1. tetragonal PbTiO3 (P4mm): DFT (r2SCAN) electron density of states mass 3.3 m_e, effective density of conduction states at 300 K 1.5e+20 per cm³, distance to the next conduction band 1.01 eV, hole mass 0.57 m_e, hole density of states mass 0.97 m_e, effective density of valence states at 300 K 2.4e+19 per cm³
2. BaSnS3 (Pnma): r²SCAN+rVV10 shifted to the HSE06 gap calculated onset above band gap 0.40 eV, onset of direct absorption at 10 per μm 2.98 eV, direct absorption at 589 nm 1.1 per μm, efficiency of an ideal solar cell 0.5 μm thick by direct absorption 17.3 %